Computed values

When trigonal Sc3SBr7 (P3m1, no. 156) is calculated with G0W0 with the Bethe-Salpeter equation (from r2SCAN), the calculated optical bandgap at the G0W0/BSE level is 3.96 eV, the energy of the lowest-lying direct excitonic state at the G₀W₀+BSE level is 3.98 eV and the calculated binding energy of the exciton associated with the optical gap is 0.80 eV.
We ran HSE06 hybrid DFT on orthorhombic In2SiH2Te2 (Imm2, no. 44) and found that its calculated band gap Eg is 2.00 eV.